First-principles data

MeSH adsorbed on fluorinated α-Al2O3(0001), with 15.3 bridging F per nm², not dissociated, surface concentration 0.73E14 cm-2; RPBE-D3//r2SCAN+rVV10 (remark: not checked against measurements); ΔE_ads (negative means binding): -0.23 eV
single Cu adatom at an A-type step on Cu(111) with 50% Ti in the edge row, at every other site; GGA-PBEsol (remark: the same calculation in r2SCAN+rVV10 missed its lab check on metal adatoms; the added element's arrangement is assumed); adsorption energy of the adatom attached to the step from the lower terrace, free-atom reference (negative = bound): -3.892 eV